Simulation summary

crystal & symmetry & functional & atomic volume [Å³ per atom] \\
\hline
La2Mn2O7 & Fd-3m & r²SCAN+U & 12 \\